Compound  Space group  System  Theory  Result  measured
Na2Mo2O7 (disodium dimolybdate)  C2/m  -  r2SCAN  V/N 15.7 Å³ per atom  -
InAl2Cl7  C2  -  derived from HSE06, and from the study of self-trapping (r2SCAN, with the carrier's self-interaction removed), with any spin-orbit correction  theoretical band gap (including any spin-orbit correction) minus the self-trapped hole level depth 2.52 eV  -
Ga2GeAs2  R3m  interstitial H  r2SCAN  binding energy for single-H insertion -1.53 eV; V(host + one H atom) − V(host) 19.8 Å^3; M_tot(host cell + one H atom) − M_tot(host cell) 0.00 Bohr magnetons  -
GdYGaAlO6  P-1  -  HSE06  high-frequency dielectric constant ε∞ 3.92; minimum optical phonon frequency at q = 0 107 cm⁻¹; highest Γ-point phonon frequency including LO–TO splitting 715 cm⁻¹  -
Pd2B  Pa-3  -  r2SCAN  net magnetization 0.00 μB/atom  -
TlTiSbO6  P312  (0001) surface  r2SCAN  ionization energy 7.56 eV  -
Hf7O8N4  P-1  -  r2SCAN  V/N 12.0 Å³ per atom  -
V3GaSi5 (02-21) surface  P3121  -  r2SCAN  vacuum work function 4.50 eV  -
Zr3CdC2Te  P3m1  -  r2SCAN  V/N 18.3 Å³ per atom  -
8H-carborundum  -  -  r2SCAN  ρ 3.22 g/cm^3; energy relative to competing phases -297 meV/atom; cohesive energy per atom 6.44 eV/atom  SiC (2H wurtzite, P63mc): density = 3.2 g/cm³ (single crystal, X-ray density, X-ray diffraction); SiC (phase not stated): cohesive energy = 6.15 eV per atom
InSeS  P21/c  -  HSE06  theoretical smallest direct band-gap energy Eg,dir 2.41 eV  -
Hf10Ga3PbSnC6  P3m1  -  r2SCAN  modulus of rigidity 101 GPa; E 243 GPa  -
CaC2S2O6F6 (Ca(OTf)2)  R-3  (2-1-16) face  r2SCAN+rVV10  γ_surf 0.20 J/m^2  -
SrY11Zn2Se10  P4/nmm  -  r2SCAN  ρ 5.58 g/cm^3; energy relative to competing phases 36 meV/atom; cohesive energy per atom 4.92 eV/atom; electronic density of states at the Fermi level N(EF) 0.39 per eV per atom  -
Ba2Ce(O2)4  I-42m  -  HSE06  theoretical Eg 3.90 eV  -
Zr2Re7N14  Ama2  neutral N vacancy, N-rich  r2SCAN  formation energy 0.58 eV  -